Calculated properties

With binary-encounter-Bethe (BEB) theory on G0W0 levels//ωB97X-D3(BJ), we obtain for gaseous SiF3(OtBu) (name: (tert-butoxy)trifluorosilane) (remark: not checked against measurements) a Maxwellian EII rate coefficient at kT_e = 2 eV of 1.2e-16 m³/s, a Maxwellian EII rate coefficient at kT_e = 3 eV of 1.5e-15 m³/s, a Maxwellian EII rate coefficient at kT_e = 5 eV of 1.4e-14 m³/s and a Maxwellian EII rate coefficient at kT_e = 10 eV of 9.3e-14 m³/s.
Calculations on gaseous GaClI2 (name: chlorodiiodogallium) with binary-encounter-Bethe (BEB) theory on G0W0 levels//ωB97X-D3(BJ) (remark: not checked against measurements) yield a Maxwellian EII rate coefficient at kT_e = 2 eV of 6.4e-16 m³/s, a Maxwellian EII rate coefficient at kT_e = 3 eV of 5.1e-15 m³/s, a Maxwellian EII rate coefficient at kT_e = 5 eV of 3e-14 m³/s and a Maxwellian EII rate coefficient at kT_e = 10 eV of 1.4e-13 m³/s.
Calculations on gaseous ZrCl4(PMe3) (name: tetrachloro(trimethylphosphine)zirconium) with binary-encounter-Bethe (BEB) theory on G0W0 levels//ωB97X-D3(BJ) (remark: not checked against measurements) yield a Maxwellian EII rate coefficient at kT_e = 2 eV of 6.6e-16 m³/s, a Maxwellian EII rate coefficient at kT_e = 3 eV of 6.1e-15 m³/s, a Maxwellian EII rate coefficient at kT_e = 5 eV of 4.3e-14 m³/s and a Maxwellian EII rate coefficient at kT_e = 10 eV of 2.2e-13 m³/s.
Calculations on gaseous RhCp(NCMe) (name: (acetonitrile)(cyclopentadienyl)rhodium) with binary-encounter-Bethe (BEB) theory on Hartree-Fock orbitals with an ωB97M-V threshold (remark: not checked against measurements) yield a Maxwellian EII rate coefficient at kT_e = 2 eV of 8.6e-16 m³/s, a Maxwellian EII rate coefficient at kT_e = 3 eV of 5.4e-15 m³/s, a Maxwellian EII rate coefficient at kT_e = 5 eV of 3.1e-14 m³/s and a Maxwellian EII rate coefficient at kT_e = 10 eV of 1.5e-13 m³/s.